DFT results

Crystal; Space group; System; Method; ΔE_f [eV per atom]; lab value
SnSO4; Pnma; -; r2SCAN; -1.46; formation enthalpy -887 kJ/mol (298.15 K)
La3Al12Sb14; P-3m1; no spin; r2SCAN; -0.46; -
VS2; P6_3/mmc; -; HSE06+D3; -1.03; -
BaMg6Si2As2; R-3m; -; r2SCAN; -0.64; -
AgNbO3; R3c; -; HSE06; -1.94; -
Ta9IrSb2; P-3c1; -; r²SCAN+rVV10; -0.24; -
HfNb4O8; Cmce; -; r²SCANh; -2.85; -
HgGaAlSiAs4; P-42_1m; -; r²SCAN+rVV10; -0.28; -
TlBO2; R-3; -; r²SCAN+rVV10; -1.95; -
Zr2MoC3; P-3m1; -; r2SCAN; -0.65; -
AgTe4; R-3m; -; rev-vdW-DF2; 0.00; -
CsTaWO6; Ima2; -; r2SCAN; -2.73; -
Ni8Mn4OS11; P63mc; -; r2SCAN; -0.71; -
Li2BeGe; F-43m; -; r²SCAN+rVV10; -0.25; -
AlHF2; C2/c; -; r2SCAN; -2.57; -
Pa2PbC; P6_3/mmc; -; r2SCAN; -0.39; -
W5NiIr4; P21/m; -; r2SCAN; -0.23; -
Hf2Ti2Nb7Co; P4/mmm; -; r2SCAN; -0.02; -
YCuTe2; P3m1; -; HSE06; -1.12; -
Ca2LaBiTe2; P-3m1; -; rev-vdW-DF2; -1.45; -
TiTaVO6; P42nm; -; r2SCAN; -3.08; -
Li2SiSb; P4/mmm; -; r2SCAN; -0.24; -
Li2WN2; P6_3/mmc; -; r2SCAN; -0.80; -
orthorhombic LaInO3; Pnma; -; r2SCAN; -2.80; -